DFT results

* InGaZnO4 (P2/m), Zn on In's site, with its cations ordered, on the In site with 6 O neighbours at a mean 2.19 Å, net spin 1 μB at charge 0 and 0 μB at charge -1, in a metastable form at charge -1: HISS (remark: such values missed their lab check) Franck–Condon relaxation energy in charge state 0 after a vertical transition from charge state -1 0.92 eV, Huang–Rhys S of the final charge state 0 after a vertical transition at the geometry of charge state -1 33, effective phonon energy ħΩ in charge state 0, along the 0/-1 configuration coordinate 23 meV, Franck–Condon relaxation energy in charge state -1 after a vertical transition from charge state 0 1.43 eV, Huang–Rhys S of the final charge state -1 after a vertical transition at the geometry of charge state 0 47, effective phonon energy ħΩ in charge state -1, along the 0/-1 configuration coordinate 27 meV
* Si (silicon), Mn interstitial defect, net magnetization 4 μB (q = +1), 3 μB (q = 0): HISS (remark: from an extrapolated curve; such values missed their lab check) Franck–Condon relaxation energy in charge state 0 after a vertical transition from charge state +1 0.06 eV, Huang–Rhys S of the final charge state 0 after a vertical transition at the geometry of charge state +1 2.5
* GaN (gallium nitride), Ga vacancy, net magnetization 3 μB (q = 0), 2 μB (q = -1): DD-r2SCAN (remark: the spin is unsure; such values missed their lab check) Franck–Condon relaxation energy in charge state 0 after a vertical transition from charge state -1 0.53 eV, Huang–Rhys S of the final charge state 0 after a vertical transition at the geometry of charge state -1 12, effective phonon energy ħΩ in charge state 0, along the 0/-1 configuration coordinate 35 meV, Franck–Condon relaxation energy in charge state -1 after a vertical transition from charge state 0 0.55 eV, Huang–Rhys S of the final charge state -1 after a vertical transition at the geometry of charge state 0 12, effective phonon energy ħΩ in charge state -1, along the 0/-1 configuration coordinate 37 meV
* sapphire (alumina), Co interstitial defect, net magnetization 0 μB (q = -1), 1 μB (q = -2): HISS (remark: a lower electronic state was found; from an extrapolated curve; such values missed their lab check) Franck–Condon relaxation energy in charge state -2 after a vertical transition from charge state -1 3.19 eV
* monoclinic gallium oxide, As-on-O substitution, O site, CN = 3 (Ga), d_avg = 1.91 Å, M = 0 μB (q = +1), 1 μB (q = 0), metastable at q = +1: HISS (remark: a lower electronic state was found; one charge is never the lowest (negative U); from an extrapolated curve; such values missed their lab check) Franck–Condon relaxation energy in charge state 0 after a vertical transition from charge state +1 2.50 eV
* m-hafnium oxide, N interstitial defect, net magnetization 0 μB (q = -1), 1 μB (q = -2): HISS (remark: a lower electronic state was found; one charge is never the lowest (negative U); from an extrapolated curve; such values missed their lab check) Franck–Condon relaxation energy in charge state -2 after a vertical transition from charge state -1 4.14 eV
* β-silicon nitride, vacancy-vacancy pair (V_Si–V_N), N sublattice position coordinated by 3 Si atoms, mean separation 1.73 Å, total spin magnetization 1 μB (charge state -2), 0 μB (charge state -3): DD-r2SCAN (remark: one charge is never the lowest (negative U); such values missed their lab check) Franck–Condon relaxation energy in charge state -2 after a vertical transition from charge state -3 0.86 eV, Huang–Rhys S of the final charge state -2 after a vertical transition at the geometry of charge state -3 13, effective phonon energy ħΩ in charge state -2, along the -2/-3 configuration coordinate 58 meV, Franck–Condon relaxation energy in charge state -3 after a vertical transition from charge state -2 0.98 eV, Huang–Rhys S of the final charge state -3 after a vertical transition at the geometry of charge state -2 14, effective phonon energy ħΩ in charge state -3, along the -2/-3 configuration coordinate 62 meV
* HfZrO4 (HZO) (Pc, #7), W-on-Hf substitution, net magnetization 3 μB (q = -1), 2 μB (q = -2): r2SCAN (remark: one charge is never the lowest (negative U); such values missed their lab check) Franck–Condon relaxation energy in charge state -1 after a vertical transition from charge state -2 1.18 eV, Huang–Rhys S of the final charge state -1 after a vertical transition at the geometry of charge state -2 45, effective phonon energy ħΩ in charge state -1, along the -1/-2 configuration coordinate 22 meV, effective phonon energy ħΩ in charge state -2, along the -1/-2 configuration coordinate 22 meV